Simulation summary

Crystal	System	Method	Remark	Result
diamond cubic Si	iron–gold defect pair (Fe_i–Au_Si), lowest-energy configuration for each charge state	HSE06	the spin is unsure	Fermi level above EV at which the stable charge state changes between +1 and 0, for a hydrostatic volume change of -1.5% 0.413 eV; Fermi level above EV at which the stable charge state changes between +1 and 0, for a hydrostatic volume change of +1.5% 0.417 eV; charge transition level ε(+1/0) relative to the VBM at -2% biaxial strain in the (001) plane, most favorable defect orientation 0.341 eV; charge transition level ε(+1/0) relative to the VBM at +2% biaxial strain in the (001) plane, most favorable defect orientation 0.141 eV; thermodynamic transition level (+1/0) relative to the valence band maximum, uniaxial stress along [110] giving -1% strain, energetically preferred orientation 0.338 eV; thermodynamic transition level (+1/0) relative to the valence band maximum, uniaxial stress along [110] giving +1% strain, energetically preferred orientation 0.372 eV
NH3 on Se's site in free-standing monolayer 2H-WSe2	-	HSE06	the same atoms are lower as another defect; such sites, shapes and spins missed their lab check	net magnetic moment from spin at q = +2 0.0 μ_B; net magnetic moment from spin at q = +1 1 μ_B; net magnetic moment from spin at q = 0 0.0 μ_B; net magnetic moment from spin at q = -1 1 μ_B